Simulation summary

When Ba8Mn13O40Pt3 [P2/m] is calculated with r²SCAN+U (remark: the magnetic order is undecided), the net spin moment is 0.42 Bohr magnetons per atom.